OsSm3O7 [Cmcm, orthorhombic] by r2SCAN meta-GGA => C11 293 GPa, C12 112 GPa, C13 127 GPa, C22 198 GPa, C23 56.0 GPa, C33 306 GPa
AlZr4C2P [P-6m2, hexagonal] by r2SCAN meta-GGA => mean Bader charge on zirconium atoms 1.72 e, mean Bader charge on aluminum atoms -0.98 e, mean Bader charge on carbon atoms -2.16 e, mean Bader charge on phosphorus atoms -1.56 e
CuPt4 [I4/m, tetragonal] by r2SCAN meta-GGA => Fermi-level density of states g(EF) in the presence of SOC 1.18 per eV per atom, E_coh (SOC) 4.98 eV per atom
Hf3Lu4O12 [P-1, triclinic] by r2SCAN meta-GGA => C11 308 GPa, C12 148 GPa, C13 138 GPa, C22 253 GPa, C23 133 GPa, C33 274 GPa
InCs3O3 [P21/c, monoclinic] by r2SCAN+rVV10 => hull distance 0.0 meV/atom, cohesion energy 3.53 eV per atom, ρ 5.43 g/cm³
Fe2HfSc [Fm-3m, cubic] by r2SCAN meta-GGA => atomic volume 15.9 A^3/atom
Mg5YLa2 [I4/mmm, tetragonal] by r2SCAN meta-GGA => plasma frequency 2.92 eV, r.m.s. Fermi speed 3.26 ×10⁵ m/s, ρ·λ 21.0 ×10⁻¹⁶ Ω m², lowest free-carrier plasma energy 2.36 eV, highest plasma frequency ωp in any direction 3.16 eV, ρλ product along the best axis 18.7 ×10⁻¹⁶ Ω m²
Pb2InBr5 [P21/c] by r2SCAN+rVV10 => average Bader volume of Pb 24.3 Å³, average Bader volume of In 29.8 Å³, average Bader volume of Br 33.9 Å³